First-principles data

With r²SCAN+rVV10, we obtain for the PtSSe/ZrS2 heterobilayer, PtSSe top layer (S-Pt-Se from below) offset by 5/6 of the cell's long diagonal from AbC CaB stacking (stacking written bottom to top (capitals = anions), both layers on one strained lattice, AbC AbC at 1/3) (remark: not checked against measurements) a ΔE relative to AbC AbC stacking of 65.21 meV per unit cell, a van der Waals gap (distance between facing atomic planes) of 3.345 Å and a potential step ΔV (upper minus lower vacuum) of 778.3 mV.
With rev-vdW-DF2, we obtain for a bilayer of ZrSSe (S-Zr-Se from the bottom) on SnSe2 in AbC CaB stacking (sites lettered from the bottom, anions in capitals, strained to a common lattice) (remark: not checked against measurements; sensitive to the choice of valence shells) a ΔE relative to AbC AbC stacking of 73.95 meV per unit cell and a van der Waals gap (distance between facing atomic planes) of 3.566 Å.
With r²SCAN+rVV10, we obtain for a two-layer HfSSe on HfS2 heterostructure in the AbC CaB stacking, with Se-Hf-S sequence from the bottom in the top layer (sites labeled bottom to top, uppercase for anions and lowercase for cations, strained to the same lattice parameter) (remark: not checked against measurements) a ΔE relative to AbC AbC stacking of 75.34 meV per unit cell, a van der Waals gap (distance between facing atomic planes) of 3.668 Å and a potential step ΔV (upper minus lower vacuum) of 47.3 mV.
Calculations on a parallel bilayer of CdI2-type ZnBr2 midway between AbC AbC and AbC BcA stacking (stacking sequence read from the bottom up, capital letters denote anions) with rev-vdW-DF2 (remark: not checked against measurements; sensitive to the choice of valence shells) yield a ΔE relative to AbC AbC stacking of 12.24 meV per unit cell and a van der Waals gap (distance between facing atomic planes) of 3.363 Å.
With DFT-LDA, we obtain for a parallel MgCl2/ZrS2 bilayer (MgCl2 on top) halfway between AbC AbC and AbC BcA stacking (sites labeled bottom to top, uppercase for anions and lowercase for cations, strained to the same lattice parameter) (remark: not checked against measurements) a ΔE relative to AbC AbC stacking of 16.46 meV per unit cell, a van der Waals gap (distance between facing atomic planes) of 3.050 Å and a potential step ΔV (upper minus lower vacuum) of 115.5 mV.
Calculations on a two-layer PtSSe on HfS2 heterostructure in the AbC CaB stacking, with Se-Pt-S sequence from the bottom in the top layer (sites labeled bottom to top, uppercase for anions and lowercase for cations, strained to the same lattice parameter) with HSE06-D3(BJ) on r²SCAN+rVV10 geometries (remark: not checked against measurements; sensitive to the layer spacing, which this method didn't relax) yield a ΔE relative to AbC AbC stacking of 133.84 meV per unit cell.
With r²SCAN+rVV10, we obtain for a bilayer of PtSSe (Se-Pt-S from the bottom) on PtS2 in AbC CaB stacking (sites lettered from the bottom, anions in capitals, strained to a common lattice) (remark: not checked against measurements) a ΔE relative to AbC AbC stacking of 88.07 meV per unit cell, a van der Waals gap (distance between facing atomic planes) of 3.773 Å and a potential step ΔV (upper minus lower vacuum) of -663.4 mV.
With DFT-LDA, we obtain for a two-layer ZrSSe on PtSe2 heterostructure in the AbC CaB stacking, with S-Zr-Se sequence from the bottom in the top layer (sites labeled bottom to top, uppercase for anions and lowercase for cations, strained to the same lattice parameter) (remark: not checked against measurements) a ΔE relative to AbC AbC stacking of 93.60 meV per unit cell, a van der Waals gap (distance between facing atomic planes) of 3.450 Å and a potential step ΔV (upper minus lower vacuum) of -269.1 mV.
Calculations on a parallel bilayer of MgBr2 in AbC CaB stacking (stacking sequence read from the bottom up, capital letters denote anions) with r²SCAN+rVV10 (remark: not checked against measurements) yield a ΔE relative to AbC AbC stacking of 51.21 meV per unit cell and a van der Waals gap (distance between facing atomic planes) of 3.905 Å.
Calculations on a parallel bilayer of MgCl2 on HfS2 with its upper layer shifted 1/6 of the cell's long diagonal from AbC CaB stacking (stacking written bottom to top (capitals = anions), both layers on one strained lattice, AbC AbC at 1/3) with r²SCAN+rVV10 (remark: not checked against measurements) yield a ΔE relative to AbC AbC stacking of 35.37 meV per unit cell, a van der Waals gap (distance between facing atomic planes) of 3.435 Å and a potential step ΔV (upper minus lower vacuum) of 84.3 mV.
Calculations on a parallel bilayer of MgBr2 on SnSe2 in AbC CaB stacking (sites lettered from the bottom, anions in capitals, strained to a common lattice) with optB86b-vdW (remark: not checked against measurements; sensitive to the choice of valence shells) yield a ΔE relative to AbC AbC stacking of 63.49 meV per unit cell and a van der Waals gap (distance between facing atomic planes) of 3.813 Å.
Calculations on bilayer ZnCl2 on PtS2 (CdI2-type, parallel, AbC BcA) (sites labeled bottom to top, uppercase for anions and lowercase for cations, strained to the same lattice parameter) with DFT-LDA (remark: not checked against measurements) yield a ΔE relative to AbC AbC stacking of -0.96 meV per unit cell, a van der Waals gap (distance between facing atomic planes) of 2.955 Å, a potential step ΔV (upper minus lower vacuum) of 165.3 mV, an interlayer C-mode frequency (rigid-layer approximation) of 17.5 cm^-1 and an interlayer breathing mode frequency in the rigid-layer approximation of 33.4 cm^-1.